HSE06 predicts that Nb2O5 (C2/m) (remark: doubtful: a label or description may not fit the structure that was computed) has a cell length a of 8.469 Å, a lattice parameter b of 6.660 Å and a length of lattice vector c of 5.763 Å.
PBEsol gives Zr substituting for Ti in Hf5TiN6 (P-6m2) (1 in 4) a substitution energy of -0.37 eV.
HSE06 predicts that the NiCo2Fe(1 1 0) surface (P4mm, no. 99) (thickness t = 3.5 Å) has a N(E) within ~0.2 eV of E_F of 0.225 states/eV per atom, a spin polarisation of the electronic states near the Fermi level of 1.69 % and a maximum local spin moment of 3.307 μB.
r²SCAN gives a neutral H interstitial in CaIrSn3 (I4mm) (25-atom cell) a largest host-atom relaxation distance of 0.367 Å.
vdW-DF3-opt1 gives the GeSi2O6(0 0 1) surface (C2/c, no. 15) (thickness t = 9.0 Å) (remark: doubtful: it includes the strain energy of another functional's geometry) a surface formation energy of 1.90 J m-2.
r²SCAN predicts that Mo substituting for Bi in La8Bi3Te4Se (R-3m) (1 in 6) has a cell length a of 9.173 Å, a length of lattice vector c of 22.56 Å, a mean distance between the dopant and its 6 nearest neighbours of 2.930 Å and a lattice volume change on a per-atom basis of -0.868 %.
r²SCAN predicts that substitutional Se on the As site (site 2 of 2) in In4P2AsSb (Cm, no. 8) (site fraction 1/4) (remark: doubtful) has a substitution energy of 0.03 eV.
HSE06 predicts that Sb4CuNiC2S4 (Cm) has a ΔH_f of 0.46 eV/atom.
HSE03 gives a slab cut parallel to the (110) plane of LaSb (thickness ≈ 15 Å) (remark: doubtful) a N(E) within ~0.2 eV of E_F of 0.360 states/eV per atom.
r2SCAN+rVV10 gives PbSnSe2 (P21/m) a cell length a of 6.300 Å, a lattice parameter b of 4.317 Å, a length of lattice vector c of 8.562 Å, a ρ of 7.300 g/cc, an average nearest-neighbor distance of 2.760 Å and a mean interatomic distance between selenium and its 5 nearest neighbouring atoms of 2.990 Å.
PET-OMAD-S (machine-learned potential) gives a neutral C-on-N antisite in Ti6CN2O3 (P-1, no. 2) (supercell size: 36 atoms, reference: pure elements) a formation enthalpy of 1.55 eV.
HSE03 predicts that the (100) surface of LuCuAs2 (P4/nmm) (9.5 Å film) (remark: doubtful: it includes the strain energy of another functional's geometry) has a surface formation energy of 1.27 J m-2.
SevenNet-0 (machine-learned potential) gives Al2Ta4CN (P-3m1, no. 164) a ΔH_f of -0.64 eV/atom.
r²SCAN gives the ordered Ta0.5Nb0.5Se4(1 0 0) surface (P422, no. 89) (thickness t = 11.8 Å) a surface formation energy of 0.11 J m-2.
PBEsol+DMFT gives Al5Pd4Co (P4/mmm, no. 123) a max. long-lived d moment (PM state) of 0.312 μB, a max. instantaneous d moment of 1.327 μB and a quasiparticle mass enhancement 1/Z of 1.338.
PBEsol predicts that substitutional Se on the S site (next to 2 Ag and 2 Ga) in Ga2AgS3I (Cm, no. 8) (site fraction 1/15) (remark: doubtful: it relaxed to a cell whose proportions differ from the given one's by over 8%) has a calculated largest gap near E_F of 0.907 eV and a calculated E_gap (HOMO-LUMO) of 0.907 eV.